## amorphous InGaZnO4 of low density (4.75 g/cm³), O atom (bonded to 1 Ga and 3 Zn at 1.81 to 2.32 Å), defect-free, quenched sample 3
r2SCAN meta-GGA results
remark: such values missed their lab check; a learned potential made the glass
NQCC C_Q for ¹⁷O: 3.21 MHz
EFG asymmetry parameter η: 0.51